DFT results

formula & symmetry & theory & result \\
\hline
PtZr₆Sb₂ & P6̄2m, #189 & GGA-PBEsol & phonon-limited resistivity along the most conductive direction at 300 K 20.41 μΩ·cm; resistivity anisotropy ρ_max/ρ_min 5.10; phonon-limited electrical resistivity at 77 K from the Ziman formula 7.42 μΩ·cm; phonon-limited TCR at 300 K 0.356 % per K; Drude transport lifetime τtr at T = 300 K 10.6 fs; Drude plasma frequency ωp from PBEsol 3.24 eV \\
In₆Ni₄La & I4̄2m, #121 & r²SCAN & phonon-limited resistivity along the most conductive direction at 300 K 50.17 μΩ·cm \\
MAX-phase GaTi₂N & - & r²SCAN & phonon-limited resistivity along the most conductive direction at 300 K 21.00 μΩ·cm \\
Hf₃GeC & Cmcm, #63 & r²SCAN & phonon-limited resistivity along the most conductive direction at 300 K 16.82 μΩ·cm \\
RuMoNb₂ & Fm3̄m, #225 & r²SCAN & phonon-limited resistivity along the most conductive direction at 300 K 11.35 μΩ·cm \\
Cu₄Ho₂As₅ & I4/mmm, #139 & r²SCAN & phonon-limited resistivity along the most conductive direction at 300 K 22.64 μΩ·cm \\
Y₃Se₂S₂ & C2/m, #12 & r²SCAN & phonon-limited resistivity along the most conductive direction at 300 K 27.20 μΩ·cm \\
ScRh6Ge4 & P-6m2 & r²SCAN & phonon-limited resistivity along the most conductive direction at 300 K 28.41 μΩ·cm \\
Ag₃Mg₂Ba & Cmcm, #63 & r²SCAN & phonon-limited resistivity along the most conductive direction at 300 K 26.22 μΩ·cm \\
Cu₃Nb₄ & P6/mmm, #191 & r²SCAN & phonon-limited resistivity along the most conductive direction at 300 K 24.78 μΩ·cm \\
ZnCu₆Ge & P6̄m2, #187 & GGA-PBEsol & phonon-limited resistivity along the most conductive direction at 300 K 5.15 μΩ·cm; resistivity anisotropy ρ_max/ρ_min 1.54; phonon-limited electrical resistivity at 77 K from the Ziman formula 1.10 μΩ·cm; phonon-limited TCR at 300 K 0.358 % per K; Drude transport lifetime τtr at T = 300 K 14.9 fs; Drude plasma frequency ωp from PBEsol 7.00 eV \\
Ti2Ag & I4/mmm & GGA-PBEsol & phonon-limited resistivity along the most conductive direction at 300 K 19.19 μΩ·cm; resistivity anisotropy ρ_max/ρ_min 1.49; phonon-limited electrical resistivity at 77 K from the Ziman formula 3.78 μΩ·cm; phonon-limited TCR at 300 K 0.367 % per K; Drude transport lifetime τtr at T = 300 K 12.4 fs; Drude plasma frequency ωp from PBEsol 4.00 eV \\
Hf₆CN₅ & C2/m, #12 & r²SCAN & phonon-limited resistivity along the most conductive direction at 300 K 14.79 μΩ·cm \\
CsCl-type CoFe & - & GGA-PBEsol & phonon-limited resistivity along the most conductive direction at 300 K 2.36 μΩ·cm; mean current spin polarization ⟨P⟩ (e-ph scattering only) 94 %; magnitude of the average transport spin polarization (electron–phonon scattering only) 94 %; max. current spin polarization P_max over all directions (e–ph scattering only) 94 % \\
TiZr₂N & Immm, #71 & r²SCAN & phonon-limited resistivity along the most conductive direction at 300 K 21.87 μΩ·cm \\
Mg2Cu3Zn & R-3m & r²SCAN & phonon-limited resistivity along the most conductive direction at 300 K 4.10 μΩ·cm; resistivity anisotropy ρ_max/ρ_min 1.30; r2SCAN electron-phonon resistivity at 77 K in the Ziman approximation 0.71 μΩ·cm; r2SCAN phonon-limited TCR at 300 K 0.366 % per K; τ_Drude (300 K, r2SCAN) 17.4 fs; plasma energy ħω_p (r2SCAN) 7.62 eV \\
Ti3SiN2 & P63/mmc & GGA-PBEsol & phonon-limited resistivity along the most conductive direction at 300 K 42.06 μΩ·cm; resistivity anisotropy ρ_max/ρ_min 1.27; phonon-limited electrical resistivity at 77 K from the Ziman formula 3.05 μΩ·cm; phonon-limited TCR at 300 K 0.457 % per K; Drude transport lifetime τtr at T = 300 K 10.9 fs; Drude plasma frequency ωp from PBEsol 3.14 eV \\
Sn₂Ba₃N₂ & P2₁/m, #11 & r²SCAN & phonon-limited resistivity along the most conductive direction at 300 K 19.86 μΩ·cm \\
NdGeSi & Imma, #74 & r²SCAN & phonon-limited resistivity along the most conductive direction at 300 K 17.54 μΩ·cm \\
Sn₄Au₃Rb & P4/mmm, #123 & GGA-PBEsol & phonon-limited resistivity along the most conductive direction at 300 K 18.12 μΩ·cm; resistivity anisotropy ρ_max/ρ_min 3.52; phonon-limited electrical resistivity at 77 K from the Ziman formula 5.31 μΩ·cm; phonon-limited TCR at 300 K 0.341 % per K; Drude transport lifetime τtr at T = 300 K 7.7 fs; Drude plasma frequency ωp from PBEsol 5.18 eV \\
Ni₂N & P4/mmm, #123 & GGA-PBEsol & phonon-limited resistivity along the most conductive direction at 300 K 31.64 μΩ·cm; resistivity anisotropy ρ_max/ρ_min 1.68; phonon-limited electrical resistivity at 77 K from the Ziman formula 6.71 μΩ·cm; phonon-limited TCR at 300 K 0.385 % per K; Drude transport lifetime τtr at T = 300 K 4.6 fs; Drude plasma frequency ωp from PBEsol 4.96 eV \\
Rh2ZrSi & Cmcm & GGA-PBEsol & phonon-limited resistivity along the most conductive direction at 300 K 25.57 μΩ·cm; resistivity anisotropy ρ_max/ρ_min 2.15; phonon-limited electrical resistivity at 77 K from the Ziman formula 6.48 μΩ·cm; phonon-limited TCR at 300 K 0.360 % per K; Drude transport lifetime τtr at T = 300 K 10.0 fs; Drude plasma frequency ωp from PBEsol 3.60 eV \\
Mo₂VC₂ & R3̄m, #166 & GGA-PBEsol & phonon-limited resistivity along the most conductive direction at 300 K 20.84 μΩ·cm; resistivity anisotropy ρ_max/ρ_min 1.93; phonon-limited electrical resistivity at 77 K from the Ziman formula 2.42 μΩ·cm; phonon-limited TCR at 300 K 0.420 % per K; Drude transport lifetime τtr at T = 300 K 7.6 fs; Drude plasma frequency ωp from PBEsol 5.10 eV \\
Sc₅AsSe₄ & Immm, #71 & r²SCAN & phonon-limited resistivity along the most conductive direction at 300 K 35.06 μΩ·cm \\
Mo3Al2Si4 & C2 & r²SCAN & phonon-limited resistivity along the most conductive direction at 300 K 32.32 μΩ·cm \\
RuMg₂Y₃ & P4/mmm, #123 & GGA-PBEsol & phonon-limited resistivity along the most conductive direction at 300 K 40.55 μΩ·cm; resistivity anisotropy ρ_max/ρ_min 1.24; phonon-limited electrical resistivity at 77 K from the Ziman formula 8.05 μΩ·cm; phonon-limited TCR at 300 K 0.352 % per K; Drude transport lifetime τtr at T = 300 K 11.4 fs; Drude plasma frequency ωp from PBEsol 3.14 eV \\
SmNi4As2 & P42/mnm & r²SCAN & phonon-limited resistivity along the most conductive direction at 300 K 29.23 μΩ·cm \\
NiCoMg & Cmcm, #63 & GGA-PBEsol & phonon-limited resistivity along the most conductive direction at 300 K 11.77 μΩ·cm; mean current spin polarization ⟨P⟩ (e-ph scattering only) 67 %; magnitude of the average transport spin polarization (electron–phonon scattering only) 67 %; max. current spin polarization P_max over all directions (e–ph scattering only) 81 % \\
α-Fe & - & GGA-PBEsol & phonon-limited resistivity along the most conductive direction at 300 K 5.92 μΩ·cm; mean current spin polarization ⟨P⟩ (e-ph scattering only) 21 %; magnitude of the average transport spin polarization (electron–phonon scattering only) 21 %; max. current spin polarization P_max over all directions (e–ph scattering only) 21 % \\
VMnGa5 & Cmmm & GGA-PBEsol & phonon-limited resistivity along the most conductive direction at 300 K 51.34 μΩ·cm; mean current spin polarization ⟨P⟩ (e-ph scattering only) 32 %; magnitude of the average transport spin polarization (electron–phonon scattering only) 32 %; max. current spin polarization P_max over all directions (e–ph scattering only) 56 % \\
MnP-type PdGe & Pnma & r²SCAN & phonon-limited resistivity along the most conductive direction at 300 K 13.63 μΩ·cm \\
rock-salt LaSe & Fm3̄m, #225 & GGA-PBEsol & phonon-limited resistivity along the most conductive direction at 300 K 17.54 μΩ·cm; resistivity anisotropy ρ_max/ρ_min 1.00; phonon-limited electrical resistivity at 77 K from the Ziman formula 3.39 μΩ·cm; phonon-limited TCR at 300 K 0.348 % per K; Drude transport lifetime τtr at T = 300 K 9.2 fs; Drude plasma frequency ωp from PBEsol 5.49 eV \\